DFT results

crystal  symmetry  functional  centre of the most intense infrared absorption band [cm-1]  intensity of the strongest IR band [km/mol]  sum of IR intensities [km/mol]  wavenumber of the highest-lying longitudinal polar phonon [cm-1]
γ-Ge4O9Pb  -  r2SCAN meta-GGA  761  1459  10108  947
half-Heusler AsHfRh  F-43m  r2SCAN meta-GGA  211  644  716  240
S3Sr4Te  R-3m  r2SCAN+rVV10 and r2SCAN  181  1500  2481  275
β-Cl4Th  -  r2SCAN+rVV10 and r2SCAN  224  580  1165  298